First-principles data

Formula, Space group, Case, Theory, Remark, Result
otherwise H-covered 4H-SiC(0001), -, "reaction B(CH3)3(g) → B(CH3)2* + CH3* (dissociative adsorption) at two neighbouring top atoms (bare Si and bare Si), 0.98 nm² cell", HSE06-D3(BJ)//r²SCAN+rVV10, r2SCAN+rVV10 missed its lab check on barriers; a spin crossing wasn't calculated, activation barrier (from the adsorbed state) 0.10 eV; reverse barrier 1.96 eV; overall barrier (largest rise from any state to a later one) 0.10 eV
the gas-phase reaction Ge(hmds)2 → Ge(hmds) + hmds, -, hmds: bis(trimethylsilyl)amido, r²SCAN-D4//PBE0-D3(BJ), not checked against measurements, bond dissociation enthalpy at 298 K 324.0 kJ/mol
W(110) (clean surface), -, "ordered monolayer of the thiol C11H24OS (R-SH → RS* + ½ H2, R = 11-hydroxyundecyl), 1-molecule cell, 4.72 molecules/nm²", rev-vdW-DF2, this kind of calculation missed its lab check; such tilts were far too large, tilt of the tails from the surface normal 35 degrees
gas-phase reaction MoF6 + Si(CH3)(OSiH3)3 → Mo(CH3)F5 + SiF(OSiH3)3, -, second reactant: a molecular model of a methyl; surface modeled: a low-k organosilicate, ωB97X-D3(BJ), -, Mo-F distance (reacting bond in the first reactant) 1.82 Å; Mo-F Mayer bond order (reacting bond in the first reactant) 0.97; Hirshfeld charge on the Mo in the first reactant 1.15 e; Si-C distance (reacting bond in the second reactant) 1.84 Å; Si-C Mayer bond order (reacting bond in the second reactant) 1.22; Hirshfeld charge on the Si at the reaction site in the second reactant 0.57 e
polar orthorhombic (Pca21) Hf₀.₅Zr₀.₅O₂ with Ga on 6.25% of the cation sites and compensating vacancies on 1.56% of the O sites, -, "(001) thin film under +2% epitaxial strain, equal biaxial, one Hf₁₅Zr₁₅Ga₂O₆₃ SQS supercell, single-domain, Cartesian 1 along the longest lattice vector of the polar cell, 3 along +P with fluorite as the zero of polarization", r²SCAN+rVV10, -, clamped-ion piezoelectric constant e33 0.52 C/m²; internal-strain part of the piezoelectric constant e33 -2.35 C/m²; clamped-ion elastic constant C33 419 GPa
substitutional fluorine impurity (F_O) in an amorphous oxide of Ga and Zn in the atomic ratio 1:5, -, "charge state +1, F⁻ ion bound to Zn (1.94 Å), Zn (2.11 Å) and Zn (2.24 Å)", DFT-r2SCAN, a learned potential made the glass, "highest harmonic wavenumber of the defect's atoms, with the host held 385 cm-1; Bader charge of that F -0.79 e"
rhombohedral InSe, -, N interstitial, DD-RSH-CAM, a lower state may be missing; this method missed its lab check, transition level above valence band (0/-1) 0.62 eV; transition level below conduction band (0/-1) 0.83 eV
"In-Ga-Zn oxide (amorphous, 1:3:6 metal atomic ratio)", -, "Zn atom (bonded to 4 O; 3.46 Å from the defect) at an O vacancy holding one H (charge -1; as H on metal; the missing O was bonded to 1 In, 1 Ga and 2 Zn; nearest metals Ga at 1.9 Å, Zn at 2.0 Å, Zn at 2.3 Å, In at 2.9 Å and Zn at 3.5 Å)", DFT-r2SCAN, "such values missed their lab check; a learned potential made the glass; it may ionize in a larger cell; metals trap two of the electrons, and in HSE06 such forms are almost never as stable as charge +1", quadrupole coupling C_Q of ⁶⁷Zn 19.7 MHz; field-gradient asymmetry η 0.26
gas-phase reaction SiCl3OC(CH3)(CHC(CH3)(O)) → CH3C(O)CHCCH2 + SiCl3OH, -, -, rev-vdW-DF2//PBE0-D3(BJ), not checked against measurements, reaction enthalpy at 298 K 129.0 kJ/mol
water-solvated Si(CH₂SiH₃)F₂-CH₂SiH₃, -, "unreacted, with the bond to be attacked shown as a dash", ωB97M-V/SMD//B3LYP-D4, -, Si-C Wiberg bond order (bond to the leaving group) 0.81; intrinsic atomic orbital charge on the central Si 1.85 e; intrinsic atomic orbital charge on the leaving C -1.15 e; HOMO energy -10.735 eV; LUMO energy (may be a diffuse state) 0.970 eV
orthorhombic Pca2₁ HfO₂, -, "(001) thin film, -3% biaxial misfit strain, collective polarization reversal with O²⁻ moving across the cation layers, via space group Pbcm", r²SCAN+rVV10, -, volume per cation site (at the transition state) 31.62 Å³; theoretical band gap (at the transition state) 4.53 eV
"H atom transfer from adsorbed CH₃N to the Si-terminated Mo₃Si(110) surface, leaving CH₂N*", -, -, RPBE//rev-vdW-DF2, not checked against measurements, reaction energy (each species adsorbed separately) 0.68 eV
"detachment of the CCHCHCHCH ring from Ru(cyclo[CCHCHCHCH])(C₂H₅)(CO)₂* on Ru(10-15), with the ring and Ru(C₂H₅)(CO)₂ both remaining adsorbed", -, -, r²SCAN+rVV10//rev-vdW-DF2, the same calculation in rev-vdW-DF2 missed its lab check, activation barrier from the adsorbed reactant 0.82 eV
intermetallic CuAl₂, I4/mcm, "hydrogen trapped by the copper vacancy, H coordinated by 2 Al, vacancy formation energy included, H referenced to H₂ gas and removed Cu to elemental Cu", PBEsol on rescaled r²SCAN geometries, not checked against measurements; a site further from the vacancy may bind it more, solution energy (without zero-point energy) 1.48 eV; solution energy (with zero-point energy from r2SCAN) 1.54 eV
isolated neutral Na–In diatomic system, -, for the lowest-energy unrestricted determinant found, scalar-relativistic r²SCAN, -, expectation value of S² (1.8 Å apart) 2.01; expectation value of S² (2 Å apart) 2.01; expectation value of S² (2.2 Å apart) 2.01; expectation value of S² (2.4 Å apart) 2.01; expectation value of S² (2.6 Å apart) 2.01
β-Si₃N₄, P6₃/m, "Ti–vacancy defect pair (Ti_Si–V_N), charge 0, spin 1/2, on the N site with 3 Si at a mean 1.73 Å, about Cs symmetry, nucleus: Si with 3 N at 1.73 to 1.77 Å, 2.66 Å from the atom with the most spin", DD-PBE0 on HSE06 geometries, -, net spin on the atom (in its Voronoi cell) 0.090 electrons
"wurtzite AlN (10-10) slab model (space group P63mc, 3 cation layers, no substrate)", -, zero adsorbate coverage, r²SCAN+rVV10, not checked against measurements; it may have no barrier to the lower form; only metastable, "mean cation Bader charge in cation layer 1 (counted from the surface, mean of both faces) 2.38 e; mean cation Bader charge in cation layer 2 (counted from the surface, mean of both faces) 2.41 e"
[BOF₃]2− in water, -, "tetrahedral shape, 2S + 1 = 1", ωB97M-V/SMD//B3LYP-D4 with no outer waters, -, intrinsic atomic orbital charge on B 0.95 e; mean intrinsic atomic orbital charge per F ligand -0.59 e; intrinsic atomic orbital charge on the oxo ligand -1.17 e
wurtzite GaN with Mg on 8.33% of the cation sites and Zr on 8.33% of the cation sites, -, "stress-free, one quasi-random Ga40Mg4Zr4N48 cell, single domain", DFT-PBEsol, the same calculation in r2SCAN+rVV10 missed its lab check, "piezoelectric constant d33 5.8 pm/V; piezoelectric constant d31 -2.5 pm/V; piezoelectric constant d15 -3.8 pm/V; piezoelectric constant d33,f of a clamped film (along c) 4.09 pm/V"
the gas-phase ligand exchange Mo(CH2CHCH2)Cp(CO)2 + AlCl3 → Mo(CH2CHCH2)Cl(CO)2 + AlCpCl2, -, -, transition-state theory with Eckart tunneling on ωB97M-V//ωB97X-D3(BJ), "not checked against measurements; in ωB97M-V at 300 °C it's limited by the products' separation, so only an upper bound", "log10 of the rate constant in cm³ molecule⁻¹ s⁻¹ (100 °C, high-pressure limit) -31.6; log10 of the rate constant in cm³ molecule⁻¹ s⁻¹ (200 °C, high-pressure limit) -26.5; log10 of the rate constant in cm³ molecule⁻¹ s⁻¹ (300 °C, high-pressure limit) -23.1; log10 of the rate constant in cm³ molecule⁻¹ s⁻¹ (400 °C, high-pressure limit) -20.8"
Rh(CH₂CHCH)(CO)₂ adsorbed on RhAl(110) exposing both Al and Rh atoms, -, -, rev-vdW-DF2, -, net Bader charge on the adsorbate -1.04 e; work function change on adsorption (one adsorbate per 1.01 nm²) -0.05 eV; highest harmonic wavenumber of the adsorbate 3098 cm-1
gaseous Al(OiPr)3⁻, -, "doublet, anion of: triisopropoxoaluminium", ωB97X-D3(BJ), -, zero-point energy 8.026 eV
H-decorated Mg_In defect in the near-interface region of a-Al₂O₃ on bixbyite In₂O₃(001), -, "3.8 Å from interface 1, on the bixbyite In₂O₃ side", DFT-r2SCAN, one site in one model; not checked against measurements, binding energy (positive if bound) relative to interstitial H 7.3 Å into the bixbyite In2O3 (Fermi level at the VBM of bixbyite In2O3) 0.24 eV; binding energy (positive if bound) relative to interstitial H 7.3 Å into the bixbyite In2O3 (Fermi level at mid-gap of bixbyite In2O3) 0.62 eV; binding energy (positive if bound) relative to interstitial H 7.3 Å into the bixbyite In2O3 (Fermi level at the CBM of bixbyite In2O3) 0.62 eV
V₃B₄ (vanadium boride), Immm, "J ⟂ [1-10] within the (110) surface plane, single crystal, Fuchs-Sondheimer-type diffuse surfaces with p = 0", r²SCAN + a Boltzmann size-effect model, not checked against measurements; its bulk resistivity comes from a calculation that missed its lab check, thin-film resistivity at 295 K (5 nm thick) 18.7 μΩ cm; thin-film resistivity at 295 K (10 nm thick) 14.8 μΩ cm; thin-film resistivity at 295 K (20 nm thick) 12.7 μΩ cm